DFT results

amorphous Al56Sc28Hf16 oxide by r2SCAN+rVV10 (remark: a learned potential made the glass) -> mass density (ρ) 4.617 g cm⁻³, modulus of elasticity 153 GPa, average coordination number of the cations 5.22, avg. bond length 1.962 Å, ΔE_form -3.48 eV per atom
amorphous Ge50Sb14S36 by r2SCAN+rVV10 (remark: a learned potential made the glass) -> mass density (ρ) 4.370 g cm⁻³, modulus of elasticity 43.9 GPa, CN_avg 3.16, avg. bond length 2.456 Å, ΔE_form -0.0675 eV per atom
a-Ge19Si23Se58 by r2SCAN+rVV10 (remark: a learned potential made the glass) -> mass density (ρ) 3.800 g cm⁻³, modulus of elasticity 19.7 GPa, CN_avg 2.82, avg. bond length 2.387 Å, ΔE_form -0.275 eV per atom
amorphous Fe39Co36Zr16Mo9 by r2SCAN (remark: a learned potential made the glass) -> mass density (ρ) 8.104 g cm⁻³, CN_avg 12.5, avg. bond length 2.686 Å, ΔE_form 0.0689 eV per atom
amorphous Ge20Te45Se35 by r2SCAN+rVV10 (remark: a learned potential made the glass) -> mass density (ρ) 4.938 g cm⁻³, modulus of elasticity 17.6 GPa, CN_avg 2.47, avg. bond length 2.555 Å, ΔE_form -0.0429 eV per atom
Co51Fe11Si13P25 metallic glass by r2SCAN (remark: a learned potential made the glass) -> mass density (ρ) 7.084 g cm⁻³, CN_avg 10.9, avg. bond length 2.458 Å, ΔE_form -0.242 eV per atom
amorphous Fe77B23 by r2SCAN (remark: a learned potential made the glass) -> mass density (ρ) 7.304 g cm⁻³, CN_avg 12.2, avg. bond length 2.452 Å, ΔE_form 0.0160 eV per atom
amorphous Zr55Si26Nb19 oxide by r2SCAN+rVV10 (remark: a learned potential made the glass) -> mass density (ρ) 4.475 g cm⁻³, modulus of elasticity 105 GPa, average coordination number of the cations 5.59, avg. bond length 2.009 Å, ΔE_form -3.29 eV per atom
amorphous Si90Y10 oxynitride with 48% N by r2SCAN+rVV10 (remark: a learned potential made the glass) -> mass density (ρ) 2.974 g cm⁻³, modulus of elasticity 143 GPa, average coordination number of the cations 4.21, avg. bond length 1.788 Å, ΔE_form -2.05 eV per atom
amorphous Ta75Mg25 oxide by r2SCAN+rVV10 (remark: a learned potential made the glass) -> mass density (ρ) 7.223 g cm⁻³, modulus of elasticity 111 GPa, average coordination number of the cations 5.66, avg. bond length 1.994 Å, ΔE_form -3.04 eV per atom
amorphous 54HfO2·24SiO2·11SrO·11ZrO2 by r2SCAN+rVV10 (remark: a learned potential made the glass) -> mass density (ρ) 6.688 g cm⁻³, modulus of elasticity 112 GPa, average coordination number of the cations 5.82, avg. bond length 2.102 Å, ΔE_form -3.50 eV per atom
amorphous Si64Na23P7Ba6 oxide by r2SCAN+rVV10 (remark: a learned potential made the glass) -> mass density (ρ) 2.580 g cm⁻³, modulus of elasticity 51.8 GPa, average coordination number of the cations 4.43, avg. bond length 1.935 Å, ΔE_form -2.85 eV per atom